Relaxed structures from a DFT study of these cases:
- P on Si's site with added H near the interface of SiO2 on the polar faces of 4H-SiC
- P on Si's site near the interface of SiO2 on the polar faces of 4H-SiC

They can include metastable forms and reference structures, such as a clean host or a free molecule. Learned potentials proposed many of the starting structures, and made any amorphous part.

A periodic cell (C91H9O63PSi119), relaxed in HSE06:
283
Lattice="11.0972 0 0 -0.4268 11.089 0 -0.8096 0.6209 25.9901" pbc="T T T"
C 4.06 4.634 0.509
C 3.167 7.626 0.636
C 7.964 1.048 0.749
C 4.937 1.634 0.66
C 0.969 5.302 0.729
C 6.151 6.864 0.709
C 8.271 9.034 0.711
C 10.85 0.118 0.778
C 1.887 2.387 0.767
C 10.014 3.053 0.805
C 7.033 3.891 0.792
C 9.183 6.07 0.812
C 0.182 8.293 0.812
C 5.305 9.818 0.796
C 2.318 10.563 0.771
Si 3.628 2.899 1.242
Si 2.752 5.852 1.175
Si 5.734 5.13 1.301
Si 4.873 8.088 1.344
Si 7.034 10.327 1.288
Si 1.46 0.668 1.388
Si 6.598 2.177 1.367
Si 0.607 3.583 1.398
Si 8.738 4.322 1.403
Si -0.227 6.588 1.442
Si 7.849 7.323 1.351
Si 1.894 8.821 1.355
Si 9.981 9.503 1.387
Si 4.034 11.043 1.376
Si 9.633 1.367 1.515
C 2.753 5.84 3.12
C 3.622 2.899 3.168
C 5.726 5.111 3.201
C 7.868 7.319 3.228
C 4.875 8.073 3.228
C 1.904 8.806 3.238
C 7.035 10.312 3.206
C 1.47 0.677 3.26
C 9.602 1.39 3.348
C 6.597 2.152 3.252
C 0.619 3.614 3.273
C 8.738 4.361 3.275
C -0.222 6.576 3.291
C 9.999 9.525 3.263
C 4.035 11.035 3.253
Si 5.309 3.387 3.847
Si 2.343 4.127 3.824
Si 4.446 6.341 3.826
Si 1.501 7.067 3.849
Si 6.59 8.57 3.842
Si 6.171 0.427 3.872
Si 3.185 1.179 3.861
Si 0.213 1.9 3.928
Si 8.302 2.638 3.901
Si 10.449 4.854 3.905
Si 7.435 5.596 3.851
Si 9.572 7.806 3.879
Si 3.601 9.306 3.883
Si 0.62 10.036 3.88
Si 8.729 10.75 3.917
C 5.314 3.379 5.748
C 2.348 4.12 5.736
C 7.436 5.593 5.747
C 4.456 6.34 5.732
C 1.517 7.047 5.727
C 9.543 7.804 5.742
C 6.172 0.415 5.763
C 3.189 1.175 5.763
C 0.202 1.908 5.801
C 8.301 2.643 5.789
C 10.45 4.876 5.781
C 6.586 8.561 5.751
C 3.591 9.298 5.773
C 0.63 10.067 5.753
C 8.735 10.749 5.793
Si 7.864 7.32 6.341
Si 1.484 0.676 6.398
Si 9.584 1.391 6.384
Si 6.588 2.137 6.376
Si 3.614 2.889 6.385
Si 0.637 3.642 6.375
Si 8.741 4.381 6.354
Si 5.725 5.109 6.355
Si 2.764 5.839 6.374
Si -0.21 6.654 6.389
Si 4.873 8.07 6.369
Si 1.85 8.781 6.415
Si 10.053 9.497 6.421
Si 7.027 10.277 6.395
Si 4.032 11.016 6.39
H 0.193 8.276 7.055
C 5.717 5.112 8.243
C 1.481 0.669 8.294
C 9.571 1.415 8.26
C 6.591 2.133 8.261
C 3.615 2.886 8.287
C 0.65 3.623 8.259
C 8.736 4.42 8.267
C 2.743 5.848 8.281
C -0.292 6.515 8.299
C 7.912 7.289 8.256
C 4.907 8.058 8.268
C 1.955 8.804 8.314
C 9.977 9.58 8.311
C 7.011 10.271 8.29
C 4.041 11.027 8.29
Si 6.974 3.864 8.841
P 9.16 6.104 8.833
Si 0.193 8.316 8.808
Si 7.878 0.917 8.916
Si 4.885 1.655 8.94
Si 1.914 2.394 8.924
Si 10.055 3.113 8.855
Si 4.02 4.609 8.918
Si 1.047 5.325 8.926
Si 6.162 6.819 8.895
Si 3.201 7.567 8.926
Si 8.305 9.063 8.917
Si 5.307 9.785 8.922
Si 2.341 10.526 8.924
Si -0.668 11.285 8.915
C 9.151 6.109 10.616
C 10.055 3.093 10.711
C 6.977 3.845 10.685
C 7.879 0.922 10.826
C 1.908 2.412 10.831
C 4.037 4.608 10.824
C 1.055 5.338 10.825
C 6.162 6.827 10.785
C 3.196 7.563 10.828
C 0.192 8.297 10.756
C 8.292 9.043 10.802
C 5.307 9.784 10.827
C 2.327 10.53 10.81
C -0.667 11.281 10.804
C 4.879 1.65 10.869
Si 8.725 4.333 11.085
Si 1.473 0.678 11.412
Si 5.766 5.091 11.392
Si -0.241 6.577 11.371
Si 7.867 7.307 11.382
Si 1.888 8.799 11.404
Si 10.023 9.539 11.382
Si 7.016 10.28 11.441
Si 9.588 1.422 11.456
Si 6.601 2.159 11.451
Si 3.6 2.9 11.502
Si 0.606 3.62 11.463
Si 2.768 5.843 11.458
Si 4.896 8.062 11.466
Si 4.019 10.998 11.482
C 8.74 4.354 12.804
C 1.475 0.681 13.267
C 5.816 5.082 13.267
C -0.293 6.534 13.269
C 7.904 7.266 13.267
C 1.876 8.796 13.284
C 10.017 9.561 13.254
C 7.019 10.281 13.326
C 9.581 1.456 13.429
C 6.621 2.18 13.379
C 0.562 3.627 13.411
C 2.783 5.858 13.36
C 4.92 8.055 13.404
C 4.019 10.981 13.404
C 3.582 2.922 13.463
Si 10.195 4.798 13.834
Si 7.636 5.44 13.787
Si 9.598 7.819 13.83
Si 8.356 2.887 13.863
Si 4.553 6.299 13.922
Si 1.416 7.073 13.881
Si 0.618 10.046 13.878
Si 8.73 10.774 13.924
Si 6.169 0.431 13.966
Si 3.16 1.147 13.963
Si 0.224 1.873 13.995
Si 5.347 3.415 13.96
Si 2.245 4.197 14.043
Si 6.664 8.527 13.952
Si 3.552 9.214 14.029
C 8.72 4.413 15.12
H 1.234 7.132 15.327
O 4.796 6.162 15.548
O 9.543 7.937 15.46
O 0.668 10.212 15.523
O 6.065 0.447 15.58
O 2.95 1.027 15.592
O 5.513 3.631 15.589
O 6.999 8.55 15.578
O 3.319 8.935 15.645
O 8.738 10.505 15.552
O 0.424 1.655 15.653
O 1.987 4.481 15.657
Si 8.493 8.995 16.116
Si 1.526 0.54 16.217
H 8.703 4.449 16.205
Si 5.183 4.915 16.517
Si 6.217 0.751 17.145
H 10.397 1.767 17.089
Si 2.395 5.136 17.091
O 2.436 6.75 17.075
Si 3.069 8.245 17.107
O 7.449 1.774 17.324
O 3.875 4.574 17.398
O 4.884 1.464 17.739
O 6.266 5.276 17.651
O 8.754 8.935 17.681
O 4.525 8.19 17.79
O 1.219 11.488 17.816
O 10.014 1.545 17.946
O 6.061 10.406 17.858
O 2.073 9.094 18.057
O 1.504 4.593 18.325
Si 8.605 2.156 18.385
O 8.711 3.778 18.505
Si 5.57 9.07 18.636
O 8.942 6.476 18.706
Si 8.385 7.984 18.929
Si 1.473 10.316 18.935
O 6.774 8.072 19.032
Si 4.546 2.218 19.138
Si 5.872 5.036 19.247
O 2.986 2.608 19.268
O 5.475 3.485 19.41
Si 8.69 5.07 19.483
Si 1.882 3.713 19.648
H 4.824 5.936 19.718
O 0.065 10.016 19.654
O 8.172 1.46 19.779
O 4.859 9.556 19.986
O 7.215 5.226 20.129
O 0.528 3.009 20.183
O 2.509 10.655 20.153
O 4.953 1.163 20.279
O 9.043 8.593 20.255
O 9.782 4.848 20.644
Si 4.056 10.765 20.667
Si 10.088 9.685 20.814
O 2.435 4.657 20.872
Si 8.673 1.162 21.279
Si -0.513 3.596 21.289
O 9.244 10.973 21.306
O 9.545 2.456 21.731
O 1.056 6.694 21.764
O -0.242 9.006 22.068
O 7.349 0.937 22.203
Si 1.658 5.243 22.175
O 4.519 10.683 22.216
O 0.417 4.213 22.483
Si 0.197 7.63 22.766
Si 5.624 11.53 23.064
O 9.975 6.786 23.221
O 2.538 5.491 23.508
O 5.224 1.57 23.838
O 1.148 7.92 24.047
O 8.832 4.46 24.128
O 4.126 3.7 24.242
O 9.753 2.034 24.337
O 5.075 5.999 24.321
O 3.932 8.189 24.282
O 6.673 8.252 24.303
O 2.376 10.12 24.348
O 6.165 10.655 24.296
O 2.631 1.585 24.384
O 8.71 10.382 24.357
O -0.001 11.257 24.353
Si 9.591 5.875 24.492
Si 3.683 5.174 24.616
Si 4.084 2.204 24.765
Si 5.313 7.519 24.834
Si 2.438 8.567 24.778
Si 7.313 9.68 24.849
Si 1.499 11.327 24.921
Si 9.631 11.633 24.909
Si 8.796 3.122 25.073
O -0.098 5.668 25.309
O 7.446 2.144 25.363
O 8.552 6.761 25.37
H 0.996 3.023 25.664
H 6.255 4.497 25.689
H -0.647 8.871 25.708
H 4.468 10.451 25.693

A periodic cell (C91H9O63PSi119), relaxed in HSE06:
283
Lattice="11.0972 0 0 -0.4268 11.089 0 -0.8096 0.6209 25.9901" pbc="T T T"
C 4.058 4.636 0.512
C 3.167 7.626 0.636
C 7.963 1.05 0.743
C 4.936 1.635 0.66
C 0.968 5.302 0.731
C 6.153 6.865 0.712
C 8.272 9.034 0.711
C 10.85 0.117 0.779
C 1.887 2.383 0.77
C 10.014 3.054 0.8
C 7.03 3.892 0.788
C 9.183 6.07 0.812
C 0.181 8.293 0.814
C 5.304 9.819 0.791
C 2.318 10.563 0.771
Si 3.628 2.899 1.243
Si 2.75 5.853 1.179
Si 5.734 5.131 1.301
Si 4.874 8.088 1.341
Si 7.032 10.33 1.281
Si 1.459 0.665 1.391
Si 6.597 2.178 1.365
Si 0.607 3.58 1.394
Si 8.736 4.321 1.396
Si -0.227 6.587 1.443
Si 7.852 7.324 1.355
Si 1.895 8.82 1.353
Si 9.98 9.503 1.387
Si 4.034 11.045 1.373
Si 9.632 1.369 1.51
C 2.75 5.844 3.131
C 6.596 2.154 3.249
C 3.621 2.899 3.168
C 5.725 5.112 3.199
C 7.874 7.321 3.237
C 4.877 8.075 3.224
C 1.906 8.806 3.237
C 7.032 10.315 3.197
C 1.469 0.671 3.267
C 9.6 1.394 3.343
C 0.62 3.61 3.269
C 8.735 4.359 3.264
C -0.222 6.573 3.295
C 9.998 9.525 3.266
C 4.036 11.038 3.251
Si 5.309 3.388 3.848
Si 2.342 4.127 3.825
Si 4.447 6.343 3.827
Si 6.591 8.575 3.839
Si 6.172 0.431 3.871
Si 3.186 1.18 3.862
Si 0.211 1.896 3.927
Si 8.299 2.641 3.902
Si 10.443 4.843 3.89
Si 7.436 5.594 3.851
Si 1.497 7.074 3.855
Si 9.58 7.807 3.889
Si 3.605 9.309 3.873
Si 0.621 10.028 3.882
Si 8.723 10.756 3.903
C 5.312 3.381 5.746
C 2.344 4.126 5.735
C 7.438 5.593 5.737
C 4.452 6.344 5.73
C 6.59 8.567 5.741
C 6.173 0.418 5.762
C 3.186 1.174 5.762
C 0.202 1.898 5.798
C 8.299 2.65 5.787
C 10.442 4.846 5.763
C 1.492 7.074 5.752
C 9.583 7.81 5.771
C 3.605 9.304 5.766
C 0.626 10.032 5.768
C 8.72 10.764 5.776
Si -0.219 6.57 6.349
Si 7.859 7.319 6.34
Si 1.484 0.668 6.404
Si 9.578 1.404 6.389
Si 6.588 2.141 6.383
Si 3.613 2.892 6.388
Si 0.642 3.627 6.38
Si 8.732 4.385 6.39
Si 5.726 5.111 6.358
Si 2.761 5.844 6.383
Si 4.883 8.068 6.373
Si 1.902 8.8 6.401
Si 10.013 9.55 6.387
Si 7.02 10.278 6.41
Si 4.039 11.027 6.395
C 5.716 5.107 8.242
C -0.215 6.545 8.225
C 7.841 7.3 8.214
C 10.022 9.593 8.244
C 1.487 0.674 8.292
C 9.572 1.422 8.259
C 6.593 2.139 8.263
C 3.615 2.885 8.286
C 0.652 3.621 8.257
C 8.755 4.463 8.282
C 2.755 5.843 8.28
C 4.886 8.064 8.266
C 1.887 8.789 8.286
C 7.031 10.267 8.296
C 4.038 11.021 8.29
Si 7.002 3.881 8.838
Si 7.879 0.913 8.915
Si 4.888 1.654 8.94
Si 1.915 2.396 8.924
Si 10.04 3.137 8.851
Si 4.029 4.604 8.917
Si 1.06 5.326 8.908
P 9.202 6.29 8.885
Si 6.143 6.817 8.885
Si 3.177 7.572 8.916
Si 0.13 8.3 8.914
Si 8.354 9.011 8.916
Si 5.321 9.785 8.921
Si 2.328 10.514 8.915
Si -0.661 11.291 8.898
H 9.565 7.77 9.461
C 10.057 3.083 10.71
C 6.973 3.84 10.686
C 9.151 6.078 10.653
C 7.877 0.921 10.826
C 1.908 2.406 10.829
C 4.036 4.605 10.822
C 1.052 5.335 10.815
C 6.161 6.824 10.78
C 3.193 7.564 10.821
C 0.202 8.294 10.803
C 8.286 9.049 10.81
C 5.306 9.782 10.826
C 2.326 10.521 10.804
C -0.668 11.273 10.792
C 4.877 1.646 10.867
Si 8.723 4.318 11.085
Si 1.47 0.671 11.405
Si 6.6 2.157 11.449
Si 5.768 5.088 11.389
Si -0.246 6.559 11.398
Si 7.87 7.304 11.39
Si 1.901 8.798 11.422
Si 10.013 9.542 11.396
Si 7.014 10.282 11.443
Si 9.588 1.417 11.451
Si 3.6 2.897 11.5
Si 0.604 3.615 11.458
Si 2.765 5.84 11.451
Si 4.898 8.059 11.461
Si 4.019 10.994 11.478
C 8.738 4.339 12.808
C 1.474 0.675 13.262
C 5.816 5.078 13.266
C -0.289 6.525 13.29
C 7.901 7.261 13.277
C 1.88 8.793 13.296
C 10.016 9.557 13.264
C 7.016 10.28 13.331
C 9.581 1.45 13.427
C 6.619 2.175 13.38
C 0.562 3.622 13.408
C 2.782 5.855 13.355
C 4.918 8.052 13.403
C 4.018 10.977 13.402
C 3.58 2.919 13.46
Si 10.192 4.786 13.84
Si 7.636 5.43 13.787
Si 9.595 7.812 13.839
Si 8.354 2.878 13.867
Si 4.553 6.295 13.918
Si 1.42 7.068 13.89
Si 0.618 10.043 13.883
Si 8.726 10.772 13.929
Si 6.166 0.428 13.967
Si 3.159 1.144 13.96
Si 0.223 1.868 13.991
Si 5.346 3.411 13.958
Si 2.245 4.193 14.04
Si 6.662 8.524 13.956
Si 3.555 9.212 14.034
C 8.718 4.402 15.125
H 1.25 7.132 15.337
O 4.791 6.158 15.546
O 9.539 7.936 15.469
O 0.669 10.211 15.527
O 6.058 0.445 15.582
O 2.949 1.026 15.589
O 5.51 3.627 15.588
O 6.994 8.551 15.584
O 8.734 10.506 15.558
O 0.424 1.653 15.651
O 1.988 4.483 15.655
O 3.328 8.936 15.652
Si 8.488 8.995 16.12
Si 1.527 0.541 16.216
H 8.701 4.442 16.21
Si 5.18 4.912 16.515
Si 6.213 0.749 17.146
H 10.392 1.762 17.084
Si 2.395 5.135 17.09
O 2.437 6.749 17.082
Si 3.072 8.244 17.111
O 7.444 1.773 17.326
O 3.873 4.57 17.399
O 6.264 5.275 17.649
O 4.88 1.462 17.743
O 8.75 8.938 17.687
O 4.526 8.185 17.799
O 1.221 11.49 17.816
O 10.012 1.547 17.944
O 6.057 10.405 17.862
O 2.074 9.094 18.06
O 1.503 4.591 18.323
Si 8.602 2.156 18.384
O 8.708 3.778 18.507
Si 5.57 9.069 18.64
O 8.941 6.477 18.708
Si 8.384 7.984 18.933
Si 1.474 10.318 18.934
O 6.774 8.073 19.041
Si 4.544 2.218 19.14
Si 5.869 5.037 19.244
O 2.984 2.607 19.273
O 5.473 3.486 19.411
Si 8.687 5.071 19.484
Si 1.88 3.713 19.647
H 4.82 5.937 19.715
O 0.066 10.018 19.655
O 8.173 1.46 19.78
O 4.859 9.557 19.991
O 7.211 5.227 20.128
O 0.525 3.011 20.184
O 2.508 10.657 20.155
O 4.953 1.165 20.283
O 9.045 8.592 20.259
O 9.777 4.849 20.646
Si 4.055 10.767 20.669
Si 10.089 9.687 20.814
O 2.433 4.658 20.871
Si 8.673 1.163 21.279
Si -0.516 3.598 21.289
O 9.244 10.974 21.308
O 9.544 2.457 21.734
O 1.057 6.697 21.763
O -0.24 9.011 22.069
O 7.349 0.937 22.205
Si 1.656 5.245 22.174
O 4.517 10.685 22.22
O 0.414 4.217 22.483
Si 0.198 7.634 22.764
Si 5.624 11.531 23.064
O 9.976 6.79 23.221
O 2.536 5.493 23.509
O 5.225 1.572 23.841
O 1.149 7.921 24.047
O 8.833 4.464 24.127
O 4.123 3.702 24.244
O 9.755 2.035 24.337
O 5.073 5.999 24.324
O 3.933 8.19 24.285
O 6.674 8.252 24.303
O 6.166 10.656 24.296
O 2.63 1.586 24.385
O 2.377 10.12 24.35
O 8.711 10.382 24.358
O -0.001 11.256 24.354
Si 9.593 5.879 24.491
Si 3.679 5.176 24.616
Si 4.083 2.205 24.764
Si 5.315 7.52 24.836
Si 2.438 8.566 24.778
Si 7.313 9.679 24.848
Si 1.499 11.327 24.921
Si 9.631 11.633 24.908
Si 8.796 3.124 25.069
O -0.097 5.67 25.31
O 7.446 2.148 25.358
O 8.556 6.767 25.371
H 0.996 3.012 25.666
H 6.248 4.497 25.684
H -0.648 8.869 25.71
H 4.463 10.451 25.689
